Formula  Space group  System  expt.  Functional  Remark  Result
Hf4AlC2Te  P-6m2  (11-20) surface, 8.4 Å film  -  HSE  -  E_vac − EF 3.62 eV
Pt1 U1 (001)  Cmcm, No. 63  film 7.9 angstroms in thickness  -  BEEF-vdW  doubtful  E_vac − EF 3.83 eV
Ba1 Bi1 O6 Sb1 Sr1  R3, No. 146  Rb_Ba defect, substitution level 1/4  -  MACE-MPA-0 (machine-learned potential)  -  energy of substitution 3.04 eV
As1 Ga1 Ni5  P4/mmm, No. 123  -  -  GGA-PBEsol  -  DOS near EF (about ±0.4 eV) 0.448 states/eV per atom
Br1 F2 Na1  P63/mmc, No. 194  I_Br defect, substitution level 1/8  -  HSE  doubtful: it includes the strain energy of another functional's geometry  energy of substitution -0.34 eV
Mo1 N1 Ti1  P4/nmm, No. 129  W_Mo defect, substitution level 1/8  -  BLYP  -  DOS near EF (about ±0.4 eV) 0.570 states/eV per atom
Rb2NiBr5  I4mm  (100) surface, 14.9 Å film  -  HISS  -  calculated VBM–CBM gap 1.16 eV
Se2 Te1  C2, No. 5  -  -  LDA  -  calculated widest DOS gap near the Fermi level EF 0.489 eV; calculated energy gap between occupied and unoccupied states 0.489 eV
Au2 La3 Si4  C2/m, No. 12  -  -  PET-MAD-S 1.6 (machine-learned potential)  -  Voigt–Reuss–Hill shear modulus 40.27 GPa; Young's modulus (Voigt–Reuss–Hill average) 103.1 GPa; polycrystalline Poisson's ratio ν (Hill average) 0.280; polycrystalline P-wave velocity 4.197 km s⁻¹; transverse wave speed cT in a polycrystalline solid 2.321 km s⁻¹; Debye temperature from elastic wave velocities 271.6 K
Cu9 La1 Sr2  C2/m, No. 12  neutral La_Sr defect, relative to the pure elements, supercell of 36 atoms  -  r²SCAN  -  energy of formation -0.43 eV
VNiGa  P-6m2  (11-20) surface, 10.1 Å film  -  r²SCAN  -  E_vac − EF 4.80 eV
Bi1 I6 In1 Na2  R3, No. 146  Hf_Bi defect, substitution level 1/4  -  GGA-PBEsol  -  energy of substitution -0.90 eV
Zn2MnPN4  Fmm2  In substituting for Zn, 1 in 8  -  r²SCAN+rVV10  -  energy of substitution 0.49 eV
Ga3 Mg10 Zn3  P-62m, No. 189  -  -  r²SCAN  -  unit-cell parameter a 7.970 Å; cell length c 5.677 Å
pyrochlore indium germanate  -  Ca_In defect, substitution level 1/8  undoped In2Ge2O7 (C2/m): band gap = 4.43 eV  HSE  doubtful: the k-mesh, or the interpolation on it, may be too coarse  calculated widest DOS gap near the Fermi level EF 2.867 eV; calculated energy gap between occupied and unoccupied states 0.000 eV
I2 Rb1 Tl1  R-3m, No. 166  Pb_Tl defect, substitution level 1/7  -  HSE  doubtful  largest atomic spin magnetic moment 0.508 μ_B
Cd4 Hg1 Te6 Zn1  P1, No. 1  -  -  evGW0@r²SCAN  -  calculated VBM–CBM gap 1.33 eV
KICl2 (potassium dichloroiodate)  P63/mmc, No. 194  Na_K defect, substitution level 1/8  -  HSE  doubtful: it includes the strain energy of another functional's geometry  energy of substitution 0.54 eV
K1 Na1 O1  Cmmm, No. 65  -  -  optB88-vdW  -  mean atomic volume 21.0 Å^3/atom
Cu4 Mn1 Sc5  P4/mmm, No. 123  -  -  r²SCAN  -  DOS near EF (about ±0.2 eV) 0.813 states/eV per atom; spin polarization around the Fermi energy -17.51 %; largest atomic spin magnetic moment 3.754 μ_B
Ga1 Mg1 Sc1 (10-10)  P63/mmc, No. 194  film 4.1 angstroms in thickness  -  r²SCAN  -  E_vac − EF 3.42 eV
TiFe2Ir  F-43m  -  -  PBEsol+DMFT  -  largest persistent d-electron local moment in the paramagnet 2.635 μ_B; largest instantaneous d-shell magnetic moment 2.841 μ_B
Al1 Ga2 P3  Cm, No. 8  neutral Va_P defect (site 3 of 6), relative to the pure elements, supercell of 36 atoms  -  MS1  doubtful: it includes the strain energy of another functional's geometry  energy of formation 3.91 eV
tetragonal MnV2O4  I41/amd, No. 141  Pb_V defect, substitution level 1/8  -  r²SCAN-L  not the ground state; doubtful: the cells may differ in a second way, such as a distortion that only some of them made, so their differences needn't come from the stated change  DOS near EF (about ±0.4 eV) 0.436 states/eV per atom